Calculated properties

* α-cristobalite SiO2(101) with a single-silanol density of 4.9 nm⁻², band of the Si-O stretch of OH bonded to Si (mixed with the bend of OH bonded to Si; motion of the slab's own bonds; the higher in wavenumber of 2 such; 4 modes per cell), 1.6 nm² surface cell: HSE06-D3(BJ) mean length of the stretching bonds 1.626 Å
* (111) face of TiN with a full O adlayer, one-third H-capped, occupying the positions of the missing next N layer, Cl atom (in Cl5Si2; bonded to Si; one of 5 alike) of the adsorbed product of the step O-H* + Si2Cl6 → O-Si(SiCl3)Cl2* + HCl (SiCl3 = trichlorosilyl), surface coverage 1.08 nm⁻²: PBEsol ΔSCF on r2SCAN+rVV10 geometries (remark: not checked against measurements; an idealized termination; the product may have lower forms; the hole is probably overscreened in this small cell; a charge-transfer final state, so the main line may lie higher) core-level Cl 2p3/2 binding-energy shift (relative to Cl bonded to Si in gaseous Si2Cl6, after adding the adsorbate-free surface's work function) -2.42 eV
* La replacing Ti in the TiN(001)/m-HfO2(010)/TiN(001) stack with 7.5 additional O per square nanometre, outermost electrode layer at interface 1, site coordinated by 5 N + 1 O, 9.4×10¹³ cm⁻²: LAK (remark: one site in one model; only its sign was checked against measurements) shift of the electron barrier (positive if the effective work function rises) -0.02 eV
* oxygen vacancy with incorporated sulfur near the interface between amorphous SiO2 and the amorphous InGaZnO4 beneath it, 6.4 Å deep in a-InGaZnO4, measured from interface 1: HSE06 (remark: one site in one model; one charge is only metastable; the glass itself may hold the carrier; includes a wider rearrangement of the stack; this method missed its lab check) transition level above valence band of amorphous InGaZnO4 (+2/+1) 2.96 eV
* wurtzite GaN [P63mc, no. 186], B_Ga-Mn_Ga associate, charge +2, spin 1, about Cs symmetry, nucleus: B with 3 N at 1.53 Å, part of the defect, 3.64 Å from the atom with the most spin: PBEsol on HSE06 geometries isotropic ¹¹B hyperfine coupling a -0.12 MHz, axial ¹¹B hyperfine coupling b (A∥ = a + 2b) 0.51 MHz, quadrupole coupling eQVzz/h of ¹¹B 3.32 MHz, net spin on the atom (in its Voronoi cell) 0.003 electrons
* cubic Y2O3 [Ia-3, no. 206], Ca_Y-Ge_Y associate, charge +1, spin 1/2, on the Y site with 6 O at a mean 2.28 Å and the Y site with 6 O at a mean 2.28 Å, about C1 symmetry, nucleus: O with 1 Ge at 1.81 Å and 3 Y at 2.46 to 2.68 Å, 2.76 Å from the atom with the most spin: HSE06 principal ¹⁷O hyperfine value (smallest in size) 1.92 MHz, principal ¹⁷O hyperfine value (middle in size) 2.20 MHz, principal ¹⁷O hyperfine value (largest in size) -25.6 MHz, core-polarization part of the isotropic ¹⁷O hyperfine coupling 7.62 MHz
* hydroxylated m-HfO2(-111) surface (OH coverage: 2.3 nm⁻² terminal, 2.3 nm⁻² bridging), gain peak (mostly the C-H stretch of CH3 bonded to Al and Hf; the lower in wavenumber of 2 such) in the infrared difference spectrum (after less before, reacting groups only, field normal to the surface, 20 cm-1 line width) of the step O-H* + AlMe3 → O-AlMe2* + CH4, 1.3 nm² surface cell: r2SCAN+rVV10 (remark: not checked against measurements; the product may have lower forms) infrared intensity gained (per cell, as that of one line of the same height) 9.2 km/mol
* the aqueous cleavage of the Ge-Si bond of GeH2-Si on an edge of a ten-atom cage cut from silicon and capped with H, as on a (100) face, with Si elsewhere (a cluster model of SiGe) by water, 3 further explicit waters, in pure water, an alternative to the lowest path found, direct path with no adduct: r2SCAN-D4/SMD//B3LYP-D4 (remark: this method missed its lab check; ωB97M-V's barriers for Ge and SiGe are far above those from measured etch rates) Gibbs energy barrier at 25 °C (largest rise from the reactants or any minimum reached first) 182.8 kJ/mol
* diamond cubic Si [Fd-3m], Sb on Si's site next to Te on Si's site, in its lowest form at each charge: HSE06 transition level above the valence band top at a hydrostatic volume change of -1.5% (+1/0) 1.027 eV, transition level above the valence band top at a hydrostatic volume change of +1.5% (+1/0) 1.062 eV, transition level above the valence band top at -2% biaxial strain in the (001) plane in the most favourable orientation (+1/0) 0.875 eV, transition level above the valence band top at -1% strain under uniaxial stress along [110] in the most favourable orientation (+1/0) 0.962 eV, transition level above the valence band top at +1% strain under uniaxial stress along [110] in the most favourable orientation (+1/0) 1.013 eV
* clean Si(001)-2×1, with its top layer of P, neutral Sb atom on Si's site, 2.36 nm² cell: HSE06-D3(BJ)//r2SCAN+rVV10 (remark: r2SCAN+rVV10 missed its lab check; a carrier lies partly on the slab's underside; a state is metallic, and so sensitive to the k-mesh; its electronic state is in doubt) segregation energy from the ninth atomic layer to the second atomic layer (negative if favourable) -0.53 eV, segregation energy from the ninth atomic layer to the third atomic layer (between the dimer rows) (negative if favourable) -0.37 eV, segregation energy from the ninth atomic layer to the fourth atomic layer (between the dimer rows) (negative if favourable) -0.28 eV, segregation energy from the ninth atomic layer to the fourth atomic layer (under a dimer row) (negative if favourable) -0.02 eV, segregation energy from the ninth atomic layer to the sixth atomic layer (negative if favourable) -0.11 eV
* 3C-SiC, point defect Ag_Si, 3C polytype, charge +1, spin 1, about C3v symmetry, nucleus: Si with 4 C at 1.87 to 1.89 Å, 3.76 Å from the atom with the most spin, mean of 3 alike: HSE06 (remark: the isotropic part lacks core polarization) principal ²⁹Si hyperfine value (smallest in size) -3.20 MHz, principal ²⁹Si hyperfine value (middle in size) -3.44 MHz, principal ²⁹Si hyperfine value (largest in size) -4.13 MHz
* h-BN [P63/mmc, no. 194], Be_B-Be_B associate, at the measured lattice, charge 0, spin 1, about C1 symmetry, nucleus: Be with 3 N at 1.60 to 1.65 Å, part of the defect, 1.6 Å from the atom with the most spin: PBEsol on HSE06 geometries isotropic ⁹Be hyperfine coupling a 3.54 MHz, axial ⁹Be hyperfine coupling b (A∥ = a + 2b) -0.59 MHz, quadrupole coupling eQVzz/h of ⁹Be 1.48 MHz, net spin on the atom (in its Voronoi cell) 0.015 electrons
* amorphous phase of Ta3N5, reaction Ta-N + CH3OH → Ta-OCH3 + H-N of one molecule with one Ta-N bond, one typical site: 2.2 Å bond, attacked Ta with 6 N neighbors, leaving N with 4 Ta neighbors, angles to the bond 97°, 112° and 122°: r2SCAN+rVV10 (remark: this method missed its lab check on reaction energies; a learned potential made the glass; other bonds change too; the search is unsure in glasses with a metal; the molecule splits at another bond first) reaction energy (from the free gas and the empty glass, negative if favourable) 3.83 eV
* dissociation of adsorbed cyclo[C(CH2CH3)(SiI2)CHCHCHCH] into cyclo[C(CH2CH3)(SiI)CHCHCHCH]* and I* on Co/Si-terminated CoSi2(110): rev-vdW-DF2 Si-I distance in the transition state (breaking bond) 2.91 Å, magnitude of the transition state's imaginary frequency (rigid slab) 23 cm-1, net Bader charge on the adsorbate in the transition state -1.13 e, zero-point correction to the forward barrier -0.01 eV
* InGaZnO4 in a low-density amorphous state at 5.24 g/cm³, Ga atom (neighbours O at 1.83, 1.89, 1.97, 1.99 and 2.02 Å; nearest metal Ga at 2.81 Å; 6.76 Å from the defect) at an O vacancy holding one H (charge 0; as H on metal; the missing O was bonded to 2 Ga and 1 Zn; nearest metals Zn at 1.8 Å, Ga at 2.0 Å, Ga at 2.8 Å, Ga at 3.7 Å and Ga at 4.0 Å): LAK on r2SCAN geometries (remark: not checked against measurements; a learned potential made the glass; the isotropic part lacks core polarization; this form is never the stable one in HSE06) isotropic ⁶⁹Ga hyperfine coupling 53.6 MHz, principal ⁶⁹Ga hyperfine value (smallest in size) 51.2 MHz, principal ⁶⁹Ga hyperfine value (middle in size) 52.2 MHz, principal ⁶⁹Ga hyperfine value (largest in size) 57.5 MHz
* amorphous In-Ga-Zn-O (In:Ga:Zn = 2:1:3), O atom (neighbours Zn at 2.00 Å (which has 4 O), In at 2.12 Å (5 O), In at 2.20 Å (4 O), Zn at 2.27 Å (5 O); 2.88 Å from the defect) at an O vacancy (charge 0; the missing O was bonded to 3 In and 1 Zn; nearest metals Zn at 1.9 Å, In at 1.9 Å, In at 2.1 Å, In at 2.3 Å and Ga at 3.3 Å), 1 eV broadening, energies calibrated against the measured ZnO peak: LAK with a full core hole on r2SCAN geometries (remark: not checked against measurements; a learned potential made the glass) peak cross-section of the O K-edge absorption (1st of 5 peaks) 0.52 Mb, peak cross-section of the O K-edge absorption (2nd of 5 peaks) 0.71 Mb, peak cross-section of the O K-edge absorption (3rd of 5 peaks) 0.86 Mb, peak cross-section of the O K-edge absorption (4th of 5 peaks) 0.78 Mb, peak cross-section of the O K-edge absorption (5th of 5 peaks) 0.32 Mb
* reactant complex (RC) for the insertion reaction AlH(CH3)2 + SiHCl → AlH(SiHClCH3)(CH3) in the gas phase, singlet state: ωB97X-D3(BJ) Al-C distance (bond that the reaction breaks) 1.94 Å, Al-C Mayer bond order (bond that the reaction breaks) 1.11, Al-Si distance (bond that the reaction forms) 2.83 Å, Al-Si Mayer bond order (bond that the reaction forms) 0.24, Si-C distance (bond that the reaction forms) 3.97 Å, Si-C Mayer bond order (bond that the reaction forms) 0.00
* bilayer of PtSSe (S-Pt-Se from the bottom) in AbC AcB stacking, stacking written from the bottom layer up, anion sites capitalized: HSE06 on r2SCAN+rVV10 geometries (remark: not checked against measurements) calculated band gap 1.39 eV
* clean (110) surface of tungsten, surface W atom (bonded to 10 W, and to Cl of the adsorbate; level with the adsorbate-free surface's top heavy atom; one of 6 alike) beside the adsorbed product of the step TiCl3* → TiCl2* + Cl* (earlier: TiCl4 dissociates at its bond to Cl), surface coverage 0.88 nm⁻²: r2SCAN ΔSCF on r2SCAN+rVV10 geometries (remark: its lab check passed, but had no case like this; the product may have lower forms) core-level W 4f7/2 binding energy (from the Fermi level, calibrated to one measured line) 31.22 eV, core-level W 4f7/2 binding-energy shift (relative to the substrate's own line) -0.17 eV, initial-state part of the W 4f7/2 shift (relative to the substrate's own line) 0.04 eV, final-state (screening) part of the W 4f7/2 shift (relative to the substrate's own line) -0.21 eV
* gallium vacancy in the vicinity of the interface between a pseudomorphic Al0.25Ga0.75N layer and GaN(0001), 1.0 Å into Al0.25Ga0.75N from interface 2, the N-polarity (000-1) surface of GaN adjoining Al0.25Ga0.75N, 4 N first neighbours: HSE06 (remark: one site in one model) net spin moment (charge state -1) 2 μB, shortest distance across the vacancy, N-N (charge state -1) 3.44 Å, largest Hirshfeld spin of one atom, on N (charge state -1) 0.73 μB
* protolytic cleavage of a ligand from Al(CH3)2Cl by CH3CH(CH3)OH yielding Al(CH3CH(CH3)O)(CH3)Cl and CH4 in the gas phase: ωB97X-D3(BJ) Al-O distance (new bond in the first product) 1.68 Å, Al-O Mayer bond order (new bond in the first product) 1.22, Hirshfeld charge on the Al in the first product 0.60 e, H-C distance (new bond in the second product) 1.10 Å, H-C Mayer bond order (new bond in the second product) 1.00
* HfSi(210) surface reaction SiClF2* → SiClF* + F* (Si-terminated slab, cell edges b < c < a): rev-vdW-DF2 F-Si distance in the transition state (breaking bond) 2.44 Å, magnitude of the transition state's imaginary frequency (rigid slab) 135 cm-1, net Bader charge on the adsorbate in the transition state -0.98 e, zero-point correction to the forward barrier -0.02 eV
* aqueous cleavage of the Si-C bond of SiF3-CH=CH2 (a cluster model of a low-k film, as made or after a plasma) by acid hydrolysis with H3O⁺, 3 extra explicit H2O, [etchant] = 1 M, associative pathway: ωB97M-V/C-PCM//B3LYP-D4 (remark: this method missed its lab check; the change with temperature is unreliable; probably too high, as the hydronium must stay beside the bond) log10 of the Eyring rate per bond in s⁻¹ (80 °C, 1 mol/L of etchant) -12.8, log10 of the Eyring rate per bond in s⁻¹ (160 °C, 1 mol/L of etchant) -10.0
* indium gallium oxide (amorphous, 2 In per 1 Ga), In atom (bonded to 6 O; 3.41 Å from the defect) at an O vacancy holding one H (charge -1; as H on metal; the missing O was bonded to 2 In and 1 Ga; nearest metals Ga at 1.5 Å, In at 2.0 Å, In at 2.6 Å, In at 3.2 Å and Ga at 3.2 Å): HSE06 on r2SCAN geometries (remark: such values missed their lab check, which had only other elements; a learned potential made the glass; it may ionize in a larger cell; metals trap two of the electrons, and in HSE06 such forms are almost never as stable as charge +1; the sign means little, as η is near 1) quadrupole coupling C_Q of ¹¹⁵In -198 MHz
* HF/β-Si3N4(0001) (reconstructed, initially bare, HF coverage 1.3 nm⁻²), reaction HF(g) → HF(surface, split or whole), 1.50 nm² supercell: HSE06//r2SCAN+rVV10 (remark: not checked against measurements; its edge-sharing tetrahedra may be unusually reactive) mean reaction energy (from zero up to this coverage) -4.14 eV, mean reaction energy (from 0.7 per nm² up to this coverage) -4.16 eV
* clean (0001) surface of ruthenium, band of the umbrella of CH3 bonded to N (mixed with the antisymmetric deformation of CH3 bonded to N; 10 modes per cell) at the reacting site after the step Ta(NMe2)5 → Ta(NMe2)4* + NMe2*, 1.0 nm² surface cell: r2SCAN+rVV10 (remark: not checked against measurements; the product may have lower forms) infrared intensity (per cell, field normal to the surface) 3.4 km/mol
* amorphous phase of MgSiO3, one Ne atom, at one cell's bottleneck, in a ring of 3 Mg, 3 Si and 6 O atoms, centred 1.6 Å from the nearest atom of the undisturbed glass, closest contact Ne to Mg 2.13 Å, at the transition state: r2SCAN+rVV10 (remark: a learned potential made the glass) Bader charge of Ne -0.05 e, largest displacement of an atom of the glass 0.62 Å, strain energy of the glass 0.90 eV
* (CH3)3CN ligand loss, Mo((CH3)3CN)2(N(CH3)2)2(ads) → Mo((CH3)3CN)(N(CH3)2)2(ads) + (CH3)3CN(ads), on Mo(321) with 7.8 H atoms/nm² preadsorbed, supercell area of 1.67 nm²: harmonic transition-state theory on optB88-vdW//rev-vdW-DF2 (remark: the same calculation in rev-vdW-DF2 missed its lab check on clean surfaces' barriers; may be too fast, as any rise to the separated fragments isn't counted) log10 of the forward rate constant in s⁻¹ (200 °C) 11.3, log10 of the forward rate constant in s⁻¹ (300 °C) 11.6, log10 of the forward rate constant in s⁻¹ (400 °C) 11.9, log10 of the reaction probability per collision from the gas (300 °C, if the layer doesn't block it) 0.0
* adsorbed Sb monomer at a type-B step (triangular microfacet) on Pt(111): transition-state theory on r2SCAN+rVV10 with PBEsol's prefactor (remark: this method missed its lab check on barriers; the slab's magnetism may be an artefact; the prefactor is assumed, and may be tenfold off) rate per path of descending the step by exchange (25 °C) 110 s⁻¹, rate per path of descending the step by exchange (100 °C) 13000 s⁻¹, rate per path of descending the step by exchange (250 °C) 3.1e+06 s⁻¹, rate per path of descending the step by exchange (400 °C) 6.4e+07 s⁻¹
* vapor-phase conversion of IrCl3 into Ir(SiH2Cl)Cl4 via SiH2Cl2 oxidative addition: PBE0-D3(BJ)//ωB97X-D3(BJ) (remark: the same calculation in ωB97M-V missed its lab check on activation energies; strong spin-orbit coupling is left out) activation enthalpy at 298 K (from separated reactants, triplet path) -18.2 kJ/mol
* Sb_Ru in a-Ru80P20, arithmetic mean over sites: RPBE on r2SCAN geometries (remark: the same calculation in r2SCAN missed its lab check; a learned potential made the glass; some hops end in hardly any well; sites were chosen for an easy hop of the host's atom) activation energy of the vacancy hop relative to Ru's own (barrier difference less binding) -0.95 eV
* reaction CH4* → CH3* + H* on Al/Rh-terminated RhAl(110) precovered with 7.9 CH3 per nm², supercell area of 1.01 nm²: r2SCAN+rVV10//rev-vdW-DF2 (remark: not checked against measurements) reaction energy (each species adsorbed separately) 0.97 eV